Calculations on a single Sn adatom on β-Si3N4(10-10) with 4.5 NH2 and 4.5 NH per nm² (unreacted with the surface) with HSE06+D3(BJ)//r2SCAN+rVV10 (remark: the same calculation in r2SCAN+rVV10 missed its lab check; may include a change of the surface itself) yield an atomic binding energy to the surface, referenced to the atom in vacuum (positive if bound) of 1.53 eV.